Relaxed structures from a DFT study of interstitial Mn at the 90° Shockley partial in Si (Fd-3m)

They can include metastable forms and reference structures, such as a clean host or a free molecule. Learned potentials proposed many of the starting structures, and made any amorphous part.

The defect in the dipole's cell (MnSi576, charge +1, net moment 4 μB), relaxed in r2SCAN:
577
Lattice="18.8602 -18.9094 0.0129 21.0645 18.9094 -0.0214 0 0 15.3992" pbc="T T T"
Si 19.646 -16.148 0.024
Si 21.833 -15.346 0.022
Si 15.075 -12.989 0.021
Si 21.74 -12.989 0.016
Si 17.296 -12.197 0.021
Si 23.925 -12.16 0.014
Si 10.547 -9.855 0.023
Si 17.263 -9.833 0.016
Si 23.899 -9.819 0.009
Si 19.489 -9.05 0.013
Si 19.518 -6.69 0.012
Si 26.126 -6.699 0
Si 8.259 -5.882 0.013
Si 15.07 -5.894 0.007
Si 21.746 -5.901 0.008
Si 28.339 -5.933 0.021
Si 28.385 -3.586 0.031
Si 8.185 -3.509 0.001
Si 15.167 -3.528 0.005
Si 21.85 -3.543 0.008
Si 3.682 -2.758 0.022
Si 17.44 -2.754 0.005
Si 24.085 -2.753 0
Si 17.737 -0.405 0.014
Si 1.093 0.399 0.038
Si 19.974 0.4 -0.004
Si 20.257 2.75 0.006
Si 34.019 2.72 0.036
Si 7.34 2.79 0.003
Si 13.744 2.895 0.017
Si 22.507 3.546 0.007
Si 15.953 3.606 0.007
Si 36.23 3.557 0.012
Si 29.36 5.836 0.024
Si 16.015 5.941 0.009
Si 22.615 5.904 0.005
Si 18.225 6.712 0.003
Si 24.859 6.68 0.009
Si 31.605 6.656 0.012
Si 24.892 9.046 0.005
Si 11.643 9.061 -0.01
Si 18.247 9.059 0.004
Si 13.848 9.823 0.023
Si 20.455 9.848 0
Si 27.127 9.829 0.016
Si 20.423 12.203 -0.001
Si 27.103 12.205 0.003
Si 16.02 12.94 -0.011
Si 22.632 12.994 -0.003
Si 22.539 15.352 -0.004
Si 18.106 16.133 -0.007
Si 3.356 -0.398 0.085
Si 7.63 0.428 0.074
Si 29.324 3.439 0.053
Si 13.827 12.156 0.055
Si 30.597 -2.851 0.151
Si 13.349 0.613 0.264
Si 31.143 -0.611 0.665
Si 11.136 0.616 1.256
Si 33.331 -0.609 1.688
Si 11.719 -3.422 1.808
Si 10.579 2.867 1.761
Si 16.329 -16.144 1.947
Si 18.529 -15.342 1.948
Si 18.425 -12.985 1.942
Si 25.025 -12.96 1.924
Si 13.898 -12.249 1.943
Si 20.632 -12.196 1.939
Si 13.894 -9.857 1.934
Si 20.598 -9.84 1.935
Si 27.186 -9.821 1.906
Si 16.133 -9.059 1.942
Si 29.404 -9.098 1.924
Si 9.429 -9.035 1.949
Si 22.806 -9.042 1.935
Si 29.398 -6.779 1.93
Si 16.166 -6.683 1.943
Si 22.832 -6.692 1.932
Si 9.434 -6.632 1.934
Si 18.413 -5.906 1.938
Si 25.048 -5.91 1.925
Si 11.687 -5.821 1.872
Si 25.137 -3.559 1.926
Si 18.516 -3.542 1.94
Si 33.748 -2.898 1.93
Si 20.767 -2.75 1.929
Si 14.057 -2.699 1.91
Si 21.043 -0.399 1.913
Si 27.606 -0.429 1.882
Si 23.315 0.392 1.865
Si 37.717 0.406 1.918
Si 23.617 2.741 1.919
Si 4.077 2.76 1.937
Si 16.966 2.757 1.937
Si 32.73 3.397 1.944
Si 19.192 3.548 1.934
Si 25.909 3.494 1.919
Si 6.228 3.608 1.907
Si 12.712 3.73 1.922
Si 32.721 5.81 1.929
Si 19.296 5.904 1.929
Si 25.986 5.87 1.923
Si 12.735 6.037 1.93
Si 14.949 6.738 1.934
Si 21.52 6.698 1.929
Si 8.342 6.766 1.862
Si 28.266 9.033 1.94
Si 14.953 9.066 1.944
Si 21.555 9.057 1.928
Si 17.152 9.848 1.929
Si 23.78 9.846 1.928
Si 17.117 12.191 1.928
Si 23.756 12.21 1.926
Si 19.309 12.988 1.923
Si 25.979 13.008 1.929
Si 19.213 15.338 1.918
Si 21.398 16.142 1.918
Si 21.087 18.501 1.929
Si 31.59 -6.014 2.016
Si 4.835 -3.535 1.951
Si 27.353 -2.787 1.955
Si 7.058 -2.706 1.959
Si 14.529 -0.372 2.01
Si 4.482 0.414 2.005
Si 16.747 0.403 1.962
Si 30.383 2.65 2.031
Si 28.247 6.634 1.962
Si 31.575 -3.689 2.083
Si 6.795 -0.34 2.11
Si 29.801 0.345 2.307
Si 11.234 -0.341 3.463
Si 34.26 0.344 3.681
Si 9.469 3.682 3.696
Si 26.088 -9.072 3.838
Si 26.089 -6.745 3.848
Si 12.792 -6.628 3.827
Si 24.069 -2.759 3.845
Si 10.659 -2.648 3.756
Si 24.292 -0.406 3.823
Si 36.569 -0.417 3.783
Si 26.51 0.37 3.776
Si 33.991 2.709 3.834
Si 13.685 2.783 3.828
Si 22.522 3.541 3.846
Si 36.214 3.537 3.839
Si 22.627 5.905 3.849
Si 9.45 6.007 3.764
Si 24.874 6.684 3.846
Si 24.91 9.06 3.848
Si 20.413 12.194 3.849
Si 27.147 12.252 3.849
Si 22.62 12.985 3.848
Si 22.52 15.341 3.843
Si 18.107 16.146 3.839
Si 19.649 -16.146 3.873
Si 21.834 -15.341 3.873
Si 15.067 -13.006 3.862
Si 21.735 -12.991 3.864
Si 17.29 -12.21 3.864
Si 23.927 -12.195 3.859
Si 10.547 -9.865 3.868
Si 23.889 -9.852 3.856
Si 17.263 -9.846 3.861
Si 19.488 -9.059 3.859
Si 12.776 -9.027 3.85
Si 19.519 -6.7 3.857
Si 28.304 -6.045 3.85
Si 15.054 -5.867 3.866
Si 21.743 -5.905 3.855
Si 8.322 -5.803 3.868
Si 28.327 -3.738 3.858
Si 34.815 -3.612 3.881
Si 15.127 -3.491 3.871
Si 21.844 -3.55 3.85
Si 8.311 -3.388 3.857
Si 3.656 -2.767 3.866
Si 17.42 -2.741 3.867
Si 3.336 -0.407 3.873
Si 17.722 -0.392 3.922
Si 1.104 0.405 3.851
Si 13.431 0.426 3.902
Si 19.994 0.398 3.872
Si 20.271 2.75 3.855
Si 26.982 2.698 3.877
Si 7.296 2.892 3.858
Si 15.901 3.555 3.857
Si 29.355 5.827 3.915
Si 15.992 5.906 3.859
Si 31.606 6.641 3.861
Si 18.207 6.69 3.853
Si 11.642 6.771 3.851
Si 18.236 9.04 3.85
Si 11.637 9.091 3.857
Si 13.855 9.814 3.875
Si 20.444 9.838 3.852
Si 27.149 9.86 3.858
Si 13.84 12.136 3.904
Si 16.017 12.955 3.862
Si 30.46 -2.874 4.014
Si 29.316 3.43 3.973
Si 7.706 0.602 4.125
Si 29.899 -0.624 4.503
Si 9.909 0.608 5.126
Si 27.694 -0.622 5.517
Si 10.446 2.851 5.629
Si 11.71 -3.433 5.741
Si 33.415 -0.426 5.703
Si 37.695 0.396 5.705
Si 8.356 6.746 5.714
Si 21.102 18.509 5.747
Si 16.302 -16.153 5.788
Si 18.51 -15.355 5.795
Si 18.414 -12.996 5.792
Si 25.023 -12.946 5.797
Si 13.942 -12.201 5.786
Si 20.623 -12.208 5.79
Si 20.586 -9.852 5.787
Si 13.916 -9.826 5.773
Si 27.192 -9.832 5.758
Si 22.793 -9.062 5.78
Si 29.398 -9.07 5.792
Si 9.429 -9.048 5.795
Si 16.151 -9.045 5.784
Si 16.18 -6.678 5.78
Si 22.812 -6.716 5.781
Si 29.393 -6.749 5.797
Si 9.434 -6.645 5.79
Si 31.598 -6.008 5.836
Si 18.424 -5.904 5.781
Si 25.022 -5.948 5.773
Si 11.681 -5.83 5.766
Si 4.82 -3.552 5.782
Si 25.079 -3.612 5.773
Si 18.53 -3.546 5.78
Si 27.287 -2.903 5.758
Si 20.78 -2.751 5.778
Si 33.697 -2.79 5.782
Si 7.028 -2.709 5.773
Si 14.017 -2.694 5.819
Si 21.061 -0.401 5.791
Si 4.321 0.408 5.823
Si 16.588 0.408 5.846
Si 23.3 0.404 5.77
Si 4.08 2.772 5.785
Si 16.953 2.751 5.785
Si 23.599 2.753 5.782
Si 19.188 3.541 5.777
Si 25.873 3.528 5.782
Si 32.859 3.518 5.789
Si 6.237 3.629 5.802
Si 12.658 3.584 5.755
Si 12.703 5.929 5.762
Si 19.294 5.9 5.777
Si 25.971 5.894 5.782
Si 32.786 5.889 5.779
Si 14.915 6.695 5.784
Si 21.522 6.689 5.774
Si 28.227 6.664 5.811
Si 14.936 9.035 5.797
Si 21.555 9.049 5.773
Si 28.258 9.05 5.79
Si 17.143 9.816 5.776
Si 23.78 9.834 5.773
Si 17.12 12.158 5.771
Si 23.751 12.199 5.769
Si 19.305 12.987 5.771
Si 25.972 12.993 5.772
Si 19.216 15.344 5.765
Si 21.404 16.146 5.768
Si 31.575 -3.686 5.883
Si 6.529 -0.374 5.885
Si 14.265 -0.333 5.948
Si 30.637 2.687 5.872
Si 31.23 0.382 6.118
Si 9.814 -0.373 7.311
Si 26.77 0.33 7.527
Si 10.408 -2.681 7.598
Si 24.445 -0.414 7.639
Si 34.519 0.393 7.583
Si 9.465 3.675 7.588
Si 9.441 5.997 7.641
Si 19.643 -16.149 7.72
Si 21.83 -15.348 7.721
Si 15.074 -12.989 7.717
Si 21.738 -12.992 7.715
Si 17.296 -12.198 7.719
Si 23.922 -12.165 7.713
Si 10.551 -9.865 7.723
Si 17.262 -9.833 7.715
Si 23.894 -9.824 7.708
Si 12.785 -9.051 7.7
Si 19.488 -9.051 7.713
Si 26.101 -9.048 7.684
Si 12.814 -6.665 7.677
Si 19.517 -6.691 7.712
Si 26.116 -6.711 7.698
Si 28.327 -5.952 7.718
Si 8.259 -5.883 7.713
Si 15.07 -5.895 7.707
Si 21.745 -5.903 7.708
Si 28.356 -3.613 7.717
Si 34.806 -3.633 7.677
Si 8.185 -3.509 7.7
Si 15.167 -3.529 7.705
Si 21.848 -3.544 7.708
Si 3.682 -2.758 7.721
Si 17.441 -2.755 7.705
Si 24.083 -2.756 7.697
Si 17.737 -0.406 7.713
Si 36.722 -0.415 7.662
Si 1.09 0.398 7.728
Si 19.975 0.4 7.694
Si 20.258 2.749 7.706
Si 27.024 2.69 7.669
Si 34.021 2.718 7.715
Si 7.34 2.79 7.702
Si 13.744 2.895 7.717
Si 29.335 3.43 7.727
Si 22.507 3.545 7.705
Si 15.953 3.606 7.707
Si 36.232 3.558 7.706
Si 29.363 5.83 7.724
Si 16.015 5.941 7.709
Si 22.615 5.903 7.704
Si 31.611 6.64 7.706
Si 11.645 6.739 7.682
Si 18.225 6.712 7.703
Si 24.859 6.68 7.707
Si 24.892 9.046 7.704
Si 11.642 9.06 7.689
Si 18.247 9.058 7.704
Si 13.847 9.823 7.722
Si 20.455 9.848 7.698
Si 27.127 9.829 7.716
Si 20.423 12.203 7.694
Si 27.103 12.205 7.703
Si 16.018 12.939 7.687
Si 22.631 12.994 7.695
Si 22.539 15.353 7.692
Si 18.104 16.131 7.688
Si 30.562 -2.891 7.836
Si 3.353 -0.398 7.781
Si 7.63 0.428 7.773
Si 13.824 12.155 7.751
Si 13.349 0.613 7.963
Si 31.095 -0.648 8.257
Si 11.135 0.617 8.955
Si 33.301 -0.639 9.265
Si 11.719 -3.423 9.507
Si 10.579 2.868 9.46
Si 16.329 -16.142 9.641
Si 18.531 -15.341 9.648
Si 18.425 -12.985 9.641
Si 25.024 -12.96 9.624
Si 13.9 -12.254 9.643
Si 20.632 -12.197 9.639
Si 13.892 -9.86 9.633
Si 20.596 -9.841 9.635
Si 27.184 -9.823 9.606
Si 16.133 -9.062 9.642
Si 29.403 -9.101 9.625
Si 9.43 -9.04 9.646
Si 22.804 -9.045 9.635
Si 29.395 -6.782 9.63
Si 16.165 -6.685 9.643
Si 22.828 -6.695 9.632
Si 9.435 -6.635 9.633
Si 18.413 -5.907 9.638
Si 25.044 -5.918 9.625
Si 11.687 -5.822 9.571
Si 25.124 -3.567 9.627
Si 18.516 -3.543 9.641
Si 33.735 -2.906 9.62
Si 20.767 -2.751 9.63
Si 14.056 -2.7 9.609
Si 27.549 -0.456 9.587
Si 21.042 -0.399 9.613
Si 23.313 0.392 9.561
Si 37.728 0.41 9.596
Si 23.617 2.741 9.618
Si 4.077 2.76 9.636
Si 16.966 2.757 9.636
Si 32.754 3.376 9.647
Si 19.192 3.548 9.633
Si 25.91 3.494 9.613
Si 6.228 3.607 9.606
Si 12.712 3.73 9.621
Si 32.721 5.804 9.637
Si 19.296 5.903 9.629
Si 25.986 5.87 9.621
Si 12.734 6.037 9.63
Si 14.949 6.739 9.634
Si 21.52 6.698 9.628
Si 8.342 6.765 9.562
Si 28.267 9.03 9.639
Si 14.953 9.067 9.643
Si 21.555 9.058 9.627
Si 17.151 9.848 9.628
Si 23.779 9.846 9.626
Si 17.117 12.191 9.625
Si 23.756 12.211 9.624
Si 19.311 12.983 9.62
Si 25.979 13.008 9.628
Si 19.218 15.332 9.607
Si 21.401 16.141 9.615
Si 21.095 18.501 9.624
Si 31.588 -6.02 9.714
Si 4.835 -3.535 9.65
Si 27.345 -2.814 9.653
Si 7.058 -2.706 9.658
Si 14.529 -0.372 9.71
Si 4.481 0.414 9.702
Si 16.746 0.403 9.661
Si 30.378 2.65 9.73
Si 28.248 6.629 9.66
Si 31.561 -3.695 9.77
Si 6.794 -0.339 9.809
Si 29.753 0.324 9.929
Mn 32.024 0.483 10.999
Si 11.234 -0.341 11.163
Si 9.469 3.683 11.396
Si 26.089 -9.072 11.539
Si 26.09 -6.745 11.55
Si 12.792 -6.629 11.527
Si 24.069 -2.761 11.548
Si 10.659 -2.648 11.455
Si 24.28 -0.407 11.525
Si 36.654 -0.439 11.485
Si 1.106 0.406 11.549
Si 26.494 0.381 11.481
Si 34.395 0.365 11.496
Si 13.685 2.783 11.527
Si 22.521 3.542 11.544
Si 36.235 3.545 11.543
Si 22.627 5.905 11.547
Si 9.45 6.007 11.464
Si 24.873 6.685 11.544
Si 18.236 9.04 11.55
Si 24.909 9.061 11.546
Si 20.414 12.194 11.548
Si 27.146 12.253 11.548
Si 22.621 12.984 11.547
Si 22.521 15.34 11.542
Si 18.118 16.121 11.537
Si 19.65 -16.145 11.573
Si 21.836 -15.341 11.572
Si 15.069 -13 11.564
Si 21.735 -12.991 11.564
Si 17.295 -12.209 11.566
Si 23.928 -12.194 11.559
Si 10.547 -9.866 11.567
Si 23.889 -9.852 11.556
Si 17.263 -9.845 11.562
Si 19.489 -9.059 11.56
Si 12.776 -9.029 11.55
Si 19.519 -6.699 11.558
Si 28.306 -6.048 11.553
Si 15.054 -5.868 11.565
Si 21.743 -5.906 11.556
Si 8.322 -5.803 11.566
Si 28.325 -3.741 11.562
Si 21.843 -3.551 11.552
Si 34.814 -3.604 11.574
Si 15.126 -3.491 11.57
Si 8.311 -3.388 11.556
Si 3.656 -2.767 11.566
Si 17.42 -2.742 11.566
Si 3.338 -0.406 11.572
Si 17.721 -0.392 11.621
Si 13.431 0.426 11.601
Si 19.992 0.398 11.571
Si 20.27 2.75 11.554
Si 26.976 2.705 11.576
Si 34.002 2.728 11.583
Si 7.296 2.892 11.558
Si 15.901 3.555 11.557
Si 29.354 5.823 11.616
Si 15.992 5.907 11.558
Si 31.604 6.638 11.566
Si 18.207 6.69 11.552
Si 11.643 6.772 11.552
Si 11.638 9.092 11.558
Si 13.856 9.816 11.575
Si 20.444 9.838 11.552
Si 27.149 9.86 11.556
Si 13.84 12.14 11.605
Si 16.018 12.959 11.558
Si 30.467 -2.891 11.716
Si 29.316 3.421 11.683
Si 7.705 0.603 11.825
Si 29.889 -0.649 12.232
Si 9.908 0.607 12.825
Si 27.667 -0.605 13.225
Si 10.446 2.851 13.328
Si 11.709 -3.433 13.44
Si 37.718 0.401 13.424
Si 8.358 6.748 13.414
Si 16.308 -16.152 13.497
Si 18.516 -15.352 13.497
Si 18.417 -12.994 13.494
Si 25.024 -12.944 13.497
Si 13.942 -12.201 13.491
Si 20.625 -12.205 13.491
Si 13.915 -9.826 13.474
Si 20.588 -9.85 13.488
Si 27.194 -9.829 13.46
Si 22.796 -9.059 13.48
Si 29.4 -9.066 13.493
Si 9.428 -9.045 13.494
Si 16.151 -9.045 13.484
Si 16.18 -6.678 13.48
Si 22.816 -6.712 13.482
Si 29.398 -6.744 13.501
Si 9.433 -6.643 13.488
Si 31.603 -6.002 13.54
Si 18.424 -5.904 13.482
Si 25.028 -5.942 13.475
Si 11.68 -5.83 13.465
Si 4.819 -3.552 13.482
Si 25.088 -3.606 13.476
Si 18.529 -3.546 13.48
Si 27.302 -2.896 13.467
Si 20.778 -2.75 13.479
Si 33.71 -2.794 13.483
Si 7.028 -2.709 13.472
Si 14.017 -2.694 13.519
Si 21.057 -0.401 13.49
Si 33.455 -0.427 13.468
Si 4.321 0.408 13.524
Si 16.588 0.409 13.545
Si 23.294 0.406 13.473
Si 4.081 2.773 13.485
Si 16.953 2.751 13.484
Si 23.595 2.755 13.48
Si 19.188 3.541 13.476
Si 25.868 3.531 13.483
Si 32.85 3.53 13.518
Si 6.238 3.63 13.502
Si 12.659 3.584 13.454
Si 12.703 5.928 13.462
Si 19.294 5.9 13.476
Si 25.969 5.897 13.48
Si 32.781 5.899 13.49
Si 14.915 6.696 13.483
Si 21.521 6.689 13.473
Si 28.225 6.665 13.511
Si 14.936 9.035 13.497
Si 21.555 9.049 13.473
Si 28.257 9.051 13.488
Si 17.143 9.818 13.475
Si 23.78 9.834 13.473
Si 17.119 12.161 13.471
Si 23.751 12.199 13.469
Si 19.307 12.983 13.473
Si 25.972 12.993 13.471
Si 19.221 15.339 13.473
Si 21.407 16.145 13.469
Si 21.118 18.508 13.452
Si 31.584 -3.677 13.595
Si 6.528 -0.374 13.584
Si 14.265 -0.333 13.647
Si 30.628 2.688 13.593
Si 31.231 0.376 13.856
Si 9.814 -0.373 15.01
Si 26.764 0.341 15.247
Si 10.408 -2.681 15.298
Si 24.443 -0.411 15.338
Si 9.465 3.675 15.288
Si 9.442 5.998 15.341
Si 12.785 -9.048 15.401
Si 26.107 -9.039 15.385
Si 12.814 -6.663 15.377
Si 34.811 -3.634 15.387
Si 36.727 -0.412 15.37
Si 34.521 0.387 15.359
Si 27.018 2.699 15.369
Si 11.646 6.739 15.382
